Computed values

Compound & Functional & Remark & Energy of the substitutional Sc above the most stable state of Sc there [eV] & Energy of the pair of substitutional Sc and a vacancy on Ru sites above the most stable state of Sc there [eV] \\
\hline
scandium diffusion along the (101̄1)[12̄10] symmetric tilt grain boundary in hexagonal close-packed ruthenium & r²SCAN & this method missed its lab check & 0.00 & 1.54 \\